First-principles data

MnSb2O6 (P-31m), (11-20) surface, 10.4 Å film; PBEsol; surface energy: 1.26 J/m²
BaAgBi (P4/nmm), (100) surface, 12.4 Å film; r2SCAN; surface energy: 0.56 J/m²
Rh2Pt7 (P-31m), (10-10) surface, 16.5 Å film; optB88-vdW (remark: doubtful: it includes the strain energy of another functional's geometry); surface energy: 2.37 J/m²
(100) tetragonal Ga2 Ir1 Ru1 Sr1 surface (I-4m2, tetragonal), 8.5 Å slab; r2SCAN+SOC (remark: doubtful: it includes the strain energy of another functional's geometry); surface energy: 1.52 J/m²
(001) monoclinic Pd5 V2 surface (C2/c, monoclinic), 10.5 Å slab; MEAM (force field); surface energy: 2.28 J/m²
(101) tetragonal Al1 La5 Zn4 surface (P4/mmm, tetragonal), 10.9 Å slab; r2SCAN+SOC; surface energy: 1.08 J/m²
(110) tetragonal Co5 Cu1 Ga4 surface (P4/mmm, tetragonal), 8.0 Å slab; HSEsol (remark: doubtful: it includes the strain energy of another functional's geometry); surface energy: 0.91 J/m²
(010) monoclinic Bi1 O4 Y1 surface (C2/c, monoclinic), 5.5 Å slab; HSE06; surface energy: 1.18 J/m²
(100) orthorhombic Mn1 Ta2 W1 surface (Pmma, orthorhombic), 8.9 Å slab; LDA (remark: doubtful: it includes the strain energy of another functional's geometry); surface energy: 3.17 J/m²
(110) tetragonal As1 Sb2 Sn3 surface (I4/mmm, tetragonal), 12.0 Å slab; r2SCAN; surface energy: 0.28 J/m²
(001) monoclinic Cu2 In1 Pd8 surface (C2/m, monoclinic), 11.8 Å slab; r2SCAN; surface energy: 1.80 J/m²
(010) monoclinic Ir1 Sb2 surface (P21/c, monoclinic), 6.6 Å slab; TPSS (remark: doubtful: it includes the strain energy of another functional's geometry); surface energy: 1.07 J/m²